Relaxed structures from a DFT study of these cases:
- solid C6H14S2Te (SMILES CC(C)S[Te]SC(C)C); molecular crystal
- gaseous C6H14S2Te (SMILES CC(C)S[Te]SC(C)C)

They can include metastable forms, forms that only their symmetry keeps from distorting, and reference structures, such as a clean host or a free molecule. Many lattices were held, and may come from another functional.

The crystal (C6H14S2Te), relaxed in rev-vdW-DF2 with the lattice free:
{"group": "P-1", "cell": {"a": 8.391, "b": 8.565, "c": 8.748, "alpha": 64.51, "beta": 85.04, "gamma": 61.43}, "sites": [["C", "2i", 0.0639, 0.6872, 0.7439], ["C", "2i", 0.1853, 0.7097, 0.8444], ["C", "2i", 0.2265, 0.5697, 0.0344], ["C", "2i", 0.2456, 0.3391, 0.5091], ["C", "2i", 0.4185, 0.7584, 0.4743], ["C", "2i", 0.4221, 0.2474, 0.6259], ["H", "2i", 0.0396, 0.784, 0.6053], ["H", "2i", 0.0704, 0.2765, 0.2106], ["H", "2i", 0.0991, 0.5932, 0.0907], ["H", "2i", 0.1295, 0.5318, 0.7641], ["H", "2i", 0.1336, 0.3336, 0.5826], ["H", "2i", 0.2026, 0.4962, 0.4221], ["H", "2i", 0.2667, 0.2608, 0.4307], ["H", "2i", 0.2934, 0.8129, 0.3918], ["H", "2i", 0.3017, 0.4148, 0.0524], ["H", "2i", 0.3125, 0.5888, 0.1055], ["H", "2i", 0.315, 0.684, 0.792], ["H", "2i", 0.3868, 0.8543, 0.5382], ["H", "2i", 0.4022, 0.3285, 0.7018], ["H", "2i", 0.458, 0.607, 0.5744], ["S", "2i", 0.064, 0.9766, 0.7954], ["S", "2i", 0.4951, 0.9872, 0.7837], ["Te", "2i", 0.2541, 0.0068, 0.9699]]}

A free molecule (6 C, 14 H, 2 S and 1 Te atoms), relaxed in rev-vdW-DF2:
23
pbc="F F F"
H 2.526 -2.271 0.156
H 2.263 -3.617 -0.986
H 3.255 -2.221 -1.472
H -0.049 -1.71 -3.295
H 0.684 -3.306 -2.998
H 1.705 -1.943 -3.54
H 0.601 2.034 1.012
H 0.048 1.178 2.472
H 0.125 2.964 2.459
H -3.587 2.258 2.149
H -2.345 3.053 3.156
H -2.47 1.277 3.136
H 0.24 -2.113 -0.829
H -1.689 3.025 0.716
S 1.364 -0.028 -1.228
S -2.001 0.668 0.335
Te -0.777 0.944 -1.707
C 2.363 -2.523 -0.901
C 0.846 -2.219 -2.908
C -0.108 2.074 1.851
C -2.553 2.182 2.513
C 1.108 -1.849 -1.455
C -1.548 2.143 1.362

A free molecule (6 C, 14 H, 2 S and 1 Te atoms), relaxed in rev-vdW-DF2:
23
pbc="F F F"
H -2.696 -3.186 2.138
H -2.048 -2.944 0.498
H -1.092 -3.847 1.705
H -1.61 0.433 2.217
H -2.995 -0.674 2.463
H -2.376 -0.365 0.821
H 1.135 1.755 -3.813
H 2.097 0.561 -2.898
H 2.716 2.215 -3.116
H 1.556 2.246 0.481
H 2.957 2.528 -0.596
H 2.366 0.872 -0.311
H -0.812 -1.779 3.066
H 0.786 3.095 -1.741
S 0.501 -1.384 1.201
S -0.497 1.201 -1.386
Te 0.023 -1.13 -1.139
C -1.774 -2.997 1.564
C -2.079 -0.499 1.874
C 1.802 1.621 -2.949
C 2.051 1.919 -0.444
C -1.137 -1.688 2.013
C 1.129 2.048 -1.651
